AlN(10-10) fully covered with Al–NH2 and N–H groups (one adsorbate per top-layer Al or N), band of the bend of NH bonded to three Al (the 3rd highest in wavenumber of 4 such; 2 modes per cell) at the reacting site before the step N-H* + N-Hf(NH2)3* → (N)2Hf(NH2)2* + NH3 (earlier: HfCl4 binds at N-H and loses Cl as HCl, then NH3 replaces the grafted group's Cl with NH2, releasing HCl (three times)), cell covering 0.9 square nanometres | rev-vdW-DF2 (remark: not checked against measurements) | infrared intensity (per cell, field normal to the surface) 36 km/mol
rock salt lead sulfide, Sc at the Pb position | DD-RSH-CAM + a hydrogenic model with r2SCAN's band mass (remark: spin-orbit coupling matters here, and is left out; less sure for a partly filled d or f shell; this method missed its lab check) | transition level above valence band (+1/0) 0.59 eV | transition level below conduction band (+1/0) 0.00 eV